Computed values

## bare (110) face of tungsten, tetrakis(dimethylamido)hafnium adsorbed on a full inhibitor layer of 1,2,4-triazole (bound by triazole → C2H3N3*; 2.7 per nm²), 1.48 nm² supercell
rev-vdW-DF2//r²SCAN+rVV10 results
remark: not checked against measurements
E_ads of the molecule (negative = bound): -1.15 eV

## amorphous SiO2 with 4.1 OH per nm², isopropoxodimethylaluminium adsorbed on a full inhibitor layer of bis(dimethylamino)dimethylsilane (bound by SiMe2(NMe2)2 + H* → SiC4H12N* + C2H7N; 2.1 per nm²), less one molecule per cell,, 1.45 nm² cell
ωB97M-V//r²SCAN+rVV10 results
remark: not checked against measurements; one patch of a glass that a learned potential made; the reference layer relaxed to a lower form; the slab has a lower form
E_ads of the molecule (negative = bound): -1.59 eV

## amorphous Si3N4, surface groups: 4.3 NH2/nm² + 4.3 NH/nm², p-toluidine adsorbed, 1.16 nm² supercell
rev-vdW-DF2//r²SCAN+rVV10 results
remark: not checked against measurements; one patch of a glass that a learned potential made; the slab has a lower form
E_ads of the molecule (negative = bound): -0.83 eV

## bare (0001) face of ruthenium, (cyclopentadienyl)tris(dimethylamido)hafnium adsorbed on a full inhibitor layer of methanethiol (bound by MeSH → CH3S* + ½ H2; 6.3 per nm²), less one molecule per cell,, 1.57 nm² supercell
optB88-vdW//r²SCAN+rVV10 results
remark: not checked against measurements
E_ads of the molecule (negative = bound): -0.88 eV

## bare (110) face of molybdenum, MoCl5 adsorbed on a full inhibitor layer of HCOOH (bound by HCOOH → CHO2* + ½ H2; 7.2 per nm²), 1.54 nm² supercell
optB88-vdW//r²SCAN+rVV10 results
remark: not checked against measurements; the adsorbed precursor is ionized, so this holds only at about one per cell
E_ads of the molecule (negative = bound): -1.62 eV

## amorphous Al2O3 with 7.2 OH per nm², HfCl4 adsorbed on a full inhibitor layer of bis(dimethylamino)dimethylsilane (bound by SiMe2(NMe2)2 + H* → SiC4H12N* + C2H7N; 1.8 per nm²), 1.11 nm² cell
optB88-vdW//r²SCAN+rVV10 results
remark: not checked against measurements; includes a rearrangement of the surface; one patch of a glass that a learned potential made; the slab has a lower form
E_ads of the molecule (negative = bound): -1.27 eV

## bare (111) face of copper, methoxo(methyl)bis(methylcyclopentadienyl)hafnium adsorbed on a full inhibitor layer of acetylacetone (enol) (bound by Hacac → C5H7O2* + ½ H2; 2.7 per nm²), 1.48 nm² supercell
rev-vdW-DF2//r²SCAN+rVV10 results
remark: not checked against measurements; the inhibitors move aside, over an unknown barrier
E_ads of the molecule (negative = bound): -0.53 eV

## pristine (100) surface of TiN, hexanethiol adsorbed, 1.16 nm² supercell
rev-vdW-DF2//r²SCAN+rVV10 results
remark: not checked against measurements; crowded by its periodic images
E_ads of the molecule (negative = bound): -1.12 eV